r2SCAN run on triclinic Hf15CaO31 in P1, triclinic finished: electron DOS effective mass = 3.3 mₑ, electron effective density of states (Nc) at room temperature = 1.5e+20 cm⁻³, energy of the next conduction band above the lowest one = 0.87 eV, effective hole mass = 3.2 mₑ, m*_DOS,h = 3.5 mₑ, Nv at room temperature = 1.6e+20 cm⁻³
r2SCAN+U run on CoFeO(PO4) in Pnma finished: electron DOS effective mass = 24 mₑ, electron effective density of states (Nc) at room temperature = 2.9e+21 cm⁻³, splitting between the lowest CB and the next like-spin CB = 0.00 eV, effective hole mass = 7.6 mₑ, m*_DOS,h = 12 mₑ, Nv at room temperature = 9.9e+20 cm⁻³
r2SCAN+U run on monoclinic RhMn3Li2O8 in C2/m, monoclinic finished: electron DOS effective mass = 0.56 mₑ, electron effective density of states (Nc) at room temperature = 1.1e+19 cm⁻³, splitting between the lowest CB and the next like-spin CB = 0.27 eV, exchange splitting between the conduction band minima of the two spin channels = 0.83 eV, effective hole mass = 2.5 mₑ, m*_DOS,h = 1.8 mₑ
r2SCAN+rVV10 run on monoclinic C8H16N2O6S in C2/c, monoclinic finished: electron DOS effective mass = 15 mₑ, electron effective density of states (Nc) at room temperature = 1.5e+21 cm⁻³, energy of the next conduction band above the lowest one = 0.00 eV, effective hole mass = 8.5 mₑ, m*_DOS,h = 7.6 mₑ, Nv at room temperature = 5.3e+20 cm⁻³
r2SCAN run on Lu2CrH6 in Fm-3m finished: electron DOS effective mass = 0.98 mₑ, electron effective density of states (Nc) at room temperature = 2.4e+19 cm⁻³, energy of the next conduction band above the lowest one = 1.15 eV, effective hole mass = 4.9 mₑ, m*_DOS,h = 23 mₑ, Nv at room temperature = 2.8e+21 cm⁻³
r2SCAN run on Ca2PtSnO6 in P21/c finished: electron DOS effective mass = 2.9 mₑ, electron effective density of states (Nc) at room temperature = 1.2e+20 cm⁻³, energy of the next conduction band above the lowest one = 0.00 eV, effective hole mass = 1.8 mₑ, m*_DOS,h = 3.5 mₑ, Nv at room temperature = 1.6e+20 cm⁻³
r2SCAN+U run on rhombohedral VSc3Na3O8 in R-3m, rhombohedral finished: electron DOS effective mass = 7.3 mₑ, electron effective density of states (Nc) at room temperature = 5e+20 cm⁻³, splitting between the lowest CB and the next like-spin CB = 0.00 eV, exchange splitting between the conduction band minima of the two spin channels = 0.64 eV, effective hole mass = 14 mₑ, m*_DOS,h = 15 mₑ
r2SCAN+rVV10 run on triclinic C12H21ClO3Sn2 in P-1, triclinic finished: electron DOS effective mass = 0.70 mₑ, electron effective density of states (Nc) at room temperature = 1.5e+19 cm⁻³, energy of the next conduction band above the lowest one = 0.45 eV, effective hole mass = 37 mₑ, m*_DOS,h = 11 mₑ, Nv at room temperature = 9e+20 cm⁻³
r2SCAN+rVV10 run on rhombohedral PuCe3K4S8 in R-3m, rhombohedral finished: electron DOS effective mass = 8.0 mₑ, electron effective density of states (Nc) at room temperature = 5.7e+20 cm⁻³, splitting between the lowest CB and the next like-spin CB = 0.02 eV, exchange splitting between the conduction band minima of the two spin channels = 0.57 eV, m*_DOS,h = 17 mₑ, Nv at room temperature = 1.7e+21 cm⁻³
r2SCAN+rVV10 run on monoclinic Tl2KBrF2 in P21/m, monoclinic finished: electron DOS effective mass = 1.9 mₑ, electron effective density of states (Nc) at room temperature = 6.5e+19 cm⁻³, energy of the next conduction band above the lowest one = 0.39 eV, effective hole mass = 1.0 mₑ, m*_DOS,h = 1.1 mₑ, Nv at room temperature = 2.9e+19 cm⁻³
r2SCAN+U+rVV10 run on triclinic CoPO3F·3H2O in P-1, triclinic finished: electron DOS effective mass = 21 mₑ, electron effective density of states (Nc) at room temperature = 2.4e+21 cm⁻³, splitting between the lowest CB and the next like-spin CB = 0.94 eV, exchange splitting between the conduction band minima of the two spin channels = 0.33 eV, effective hole mass = 8.3 mₑ, in-plane mh* = 11 mₑ
r2SCAN+rVV10 run on C9H4Cl6O4 in P21 finished: electron DOS effective mass = 16 mₑ, electron effective density of states (Nc) at room temperature = 1.5e+21 cm⁻³, energy of the next conduction band above the lowest one = 0.00 eV, effective hole mass = 25 mₑ, m*_DOS,h = 11 mₑ, Nv at room temperature = 9.1e+20 cm⁻³
r2SCAN run on double perovskite NbSmSr2O6 finished: electron DOS effective mass = 0.91 mₑ, electron effective density of states (Nc) at room temperature = 2.2e+19 cm⁻³, energy of the next conduction band above the lowest one = 0.08 eV, effective hole mass = 6.2 mₑ, m*_DOS,h = 14 mₑ, Nv at room temperature = 1.3e+21 cm⁻³
r2SCAN+U run on MgV2O4 in I41/a finished: electron DOS effective mass = 9.7 mₑ, electron effective density of states (Nc) at room temperature = 7.6e+20 cm⁻³, splitting between the lowest CB and the next like-spin CB = 0.00 eV, effective hole mass = 5.2 mₑ, m*_DOS,h = 7.3 mₑ, Nv at room temperature = 4.9e+20 cm⁻³
r2SCAN run on tetragonal MgK2H2F2 in I4/mmm, tetragonal finished: electron DOS effective mass = 0.55 mₑ, electron effective density of states (Nc) at room temperature = 1e+19 cm⁻³, energy of the next conduction band above the lowest one = 2.43 eV, effective hole mass = 1.4 mₑ, m*_DOS,h = 2.8 mₑ, Nv at room temperature = 1.1e+20 cm⁻³
r2SCAN+U run on potassium red bronze (Mo3KO9) finished: electron DOS effective mass = 7.4 mₑ, electron effective density of states (Nc) at room temperature = 5.1e+20 cm⁻³, splitting between the lowest CB and the next like-spin CB = 0.67 eV, effective hole mass = 0.94 mₑ, m*_DOS,h = 3.5 mₑ, Nv at room temperature = 1.6e+20 cm⁻³
r2SCAN run on monoclinic NpBa2Rb2O6 in C2/m, monoclinic finished: electron DOS effective mass = 5.3 mₑ, electron effective density of states (Nc) at room temperature = 3e+20 cm⁻³, splitting between the lowest CB and the next like-spin CB = 0.00 eV, exchange splitting between the conduction band minima of the two spin channels = 0.10 eV, m*_DOS,h = 24 mₑ, Nv at room temperature = 3e+21 cm⁻³
r2SCAN+U+rVV10 run on monoclinic InMnTlCl4 in P21/m, monoclinic finished: electron DOS effective mass = 0.93 mₑ, electron effective density of states (Nc) at room temperature = 2.3e+19 cm⁻³, splitting between the lowest CB and the next like-spin CB = 0.13 eV, effective hole mass = 2.2 mₑ, m*_DOS,h = 2.6 mₑ, Nv at room temperature = 1e+20 cm⁻³
r2SCAN run on trigonal V2YK2RbO8 in P-3m1, trigonal finished: electron DOS effective mass = 2.8 mₑ, electron effective density of states (Nc) at room temperature = 1.1e+20 cm⁻³, energy of the next conduction band above the lowest one = 0.00 eV, effective hole mass = 3.5 mₑ, m*_DOS,h = 10 mₑ, Nv at room temperature = 8e+20 cm⁻³
r2SCAN run on γ-antimony trioxide finished: electron DOS effective mass = 0.81 mₑ, electron effective density of states (Nc) at room temperature = 1.8e+19 cm⁻³, energy of the next conduction band above the lowest one = 0.22 eV, effective hole mass = 2.3 mₑ, m*_DOS,h = 4.1 mₑ, Nv at room temperature = 2.1e+20 cm⁻³
r2SCAN+rVV10 run on tetragonal C9H20Br5N in I-4, tetragonal finished: electron DOS effective mass = 0.93 mₑ, electron effective density of states (Nc) at room temperature = 2.3e+19 cm⁻³, energy of the next conduction band above the lowest one = 2.24 eV, effective hole mass = 3.0 mₑ, m*_DOS,h = 7.5 mₑ, Nv at room temperature = 5.1e+20 cm⁻³
r2SCAN run on trigonal BiAcLiH in P3m1, trigonal finished: electron DOS effective mass = 0.34 mₑ, electron effective density of states (Nc) at room temperature = 4.9e+18 cm⁻³, energy of the next conduction band above the lowest one = 1.70 eV, effective hole mass = 1.3 mₑ, m*_DOS,h = 1.4 mₑ, Nv at room temperature = 4e+19 cm⁻³
r2SCAN+rVV10 run on claudetite I (arsenic trioxide) finished: electron DOS effective mass = 3.0 mₑ, electron effective density of states (Nc) at room temperature = 1.3e+20 cm⁻³, energy of the next conduction band above the lowest one = 0.15 eV, effective hole mass = 2.5 mₑ, m*_DOS,h = 2.3 mₑ, Nv at room temperature = 9e+19 cm⁻³
r2SCAN+rVV10 run on monoclinic GaPSe2S2 in C2, monoclinic finished: electron DOS effective mass = 0.74 mₑ, electron effective density of states (Nc) at room temperature = 1.6e+19 cm⁻³, energy of the next conduction band above the lowest one = 0.85 eV, effective hole mass = 0.78 mₑ, m*_DOS,h = 0.73 mₑ, Nv at room temperature = 1.6e+19 cm⁻³
r2SCAN+rVV10 run on tetragonal ordered In0.5Al0.5Sb in I-42d, tetragonal finished: electron DOS effective mass = 0.10 mₑ, electron effective density of states (Nc) at room temperature = 8.4e+17 cm⁻³, energy of the next conduction band above the lowest one = 0.00 eV, effective hole mass = 0.37 mₑ, m*_DOS,h = 0.99 mₑ, Nv at room temperature = 2.5e+19 cm⁻³
r2SCAN+rVV10 run on rocksalt thallium chloride in Fm-3m, cubic finished: electron DOS effective mass = 0.87 mₑ, electron effective density of states (Nc) at room temperature = 2e+19 cm⁻³, energy of the next conduction band above the lowest one = 2.49 eV, effective hole mass = 0.47 mₑ, m*_DOS,h = 1.1 mₑ, Nv at room temperature = 3e+19 cm⁻³; vs lab value: TlCl (phase not stated): hole mass 0.98 m_e (transverse, polaron mass, 100 ellipsoid, at 5 K or lower, cyclotron resonance)
r2SCAN+U+rVV10 run on monoclinic C4H6K2MoO11 in P21, monoclinic finished: electron DOS effective mass = 19 mₑ, electron effective density of states (Nc) at room temperature = 2.1e+21 cm⁻³, energy of the next conduction band above the lowest one = 0.00 eV, effective hole mass = 44 mₑ, m*_DOS,h = 21 mₑ, Nv at room temperature = 2.4e+21 cm⁻³
r2SCAN+U run on monoclinic CoZnO3 in C2/c, monoclinic finished: electron DOS effective mass = 11 mₑ, electron effective density of states (Nc) at room temperature = 9.3e+20 cm⁻³, splitting between the lowest CB and the next like-spin CB = 0.05 eV, effective hole mass = 5.0 mₑ, m*_DOS,h = 8.4 mₑ, Nv at room temperature = 6.1e+20 cm⁻³
r2SCAN run on hexagonal K3CmSi2O7 in P63/mmc, hexagonal finished: electron DOS effective mass = 0.38 mₑ, electron effective density of states (Nc) at room temperature = 5.9e+18 cm⁻³, splitting between the lowest CB and the next like-spin CB = 0.51 eV, exchange splitting between the conduction band minima of the two spin channels = 0.06 eV, effective hole mass = 6.4 mₑ, m*_DOS,h = 7.5 mₑ
r2SCAN+U run on orthorhombic Ni6OF11 in Amm2, orthorhombic finished: electron DOS effective mass = 4.9 mₑ, electron effective density of states (Nc) at room temperature = 2.8e+20 cm⁻³, splitting between the lowest CB and the next like-spin CB = 2.78 eV, effective hole mass = 3.2 mₑ, m*_DOS,h = 5.9 mₑ, Nv at room temperature = 3.6e+20 cm⁻³
r2SCAN run on tetragonal NbK2OF5 in I4, tetragonal finished: electron DOS effective mass = 24 mₑ, electron effective density of states (Nc) at room temperature = 3e+21 cm⁻³, energy of the next conduction band above the lowest one = 0.75 eV, m*_DOS,h = 46 mₑ, Nv at room temperature = 7.9e+21 cm⁻³, energy spacing of the two uppermost valence bands = 0.12 eV
r2SCAN+rVV10 run on monoclinic ScPmK2Se4 in P2/m, monoclinic finished: electron DOS effective mass = 0.95 mₑ, electron effective density of states (Nc) at room temperature = 2.3e+19 cm⁻³, energy of the next conduction band above the lowest one = 0.07 eV, effective hole mass = 0.66 mₑ, m*_DOS,h = 1.1 mₑ, Nv at room temperature = 2.9e+19 cm⁻³